| Compound | Space group | Case | Method | VBM depth below vacuum [eV] |
|---|---|---|---|---|
| Cu₂TeBr₆ | R3̄, #148 | nanosheet, 2-layer | HISS | 7.10 |
| MgZrIrAl | F-43m | (110) surface, 4.5 Å film | HSE06 | 3.97 |